Simulation summary

We ran r²SCAN+U on rhombohedral AlW(BO3)2 in R-3, rhombohedral and found that its shear modulus G is 115 GPa and its Young's modulus is 293 GPa.
We ran r²SCAN+rVV10 on Zr2Co2SnTe in Pmc21 and found that its shear modulus G is 60 GPa and its Young's modulus is 157 GPa.
We ran r²SCAN on hexagonal WB (tungsten monoboride) in P-6m2, hexagonal and found that its shear modulus G is 87 GPa and its Young's modulus is 238 GPa. When WB (β, orthorhombic Bf CrB-type, Cmcm) is measured, the Young's modulus is 608 GPa.
When triclinic Cr2TiV2O10 in P-1, triclinic is calculated with r²SCAN+U, the shear modulus G is 56 GPa and the Young's modulus is 139 GPa.
We ran r²SCAN+U on trigonal MnAlAsO6 in P312, trigonal and found that its shear modulus G is 139 GPa and its Young's modulus is 347 GPa.
When tetragonal LiAg2Sb in I4/mmm, tetragonal is calculated with GGA-PBEsol, the shear modulus G is 21 GPa and the Young's modulus is 56 GPa.
We ran r²SCAN+rVV10 on rhombohedral Na3VOS3 in R3m, rhombohedral and found that its shear modulus G is 10 GPa and its Young's modulus is 27 GPa.
We ran GGA-PBEsol on tetragonal CaThV2O8 in I-4, tetragonal and found that its shear modulus G is 50 GPa and its Young's modulus is 132 GPa.
When orthorhombic Sr3LaTi4N8 in Pmm2, orthorhombic is calculated with r²SCAN, the shear modulus G is 59 GPa and the Young's modulus is 154 GPa.
When Ge31Si in P-4m2 is calculated with r²SCAN, the shear modulus G is 56 GPa and the Young's modulus is 133 GPa.
When tetragonal Nb4VO5 in P4mm, tetragonal is calculated with r²SCAN+U, the shear modulus G is 136 GPa and the Young's modulus is 340 GPa.
When rhombohedral LiBiSe2 in R-3m, rhombohedral is calculated with r²SCAN+rVV10, the shear modulus G is 26 GPa and the Young's modulus is 64 GPa.
We ran r²SCAN+U on monoclinic MgNiP2O7 in Cc, monoclinic and found that its shear modulus G is 54 GPa and its Young's modulus is 140 GPa.
When AgCrP2S6 in P-31c is calculated with r²SCAN, the shear modulus G is 13 GPa and the Young's modulus is 32 GPa.
When orthorhombic CsRb2TaTe4 in Pnma, orthorhombic is calculated with r²SCAN+rVV10, the shear modulus G is 8 GPa and the Young's modulus is 19 GPa.
When orthorhombic MnBe2Al4 in Cmcm, orthorhombic is calculated with r²SCAN, the shear modulus G is 65 GPa and the Young's modulus is 161 GPa.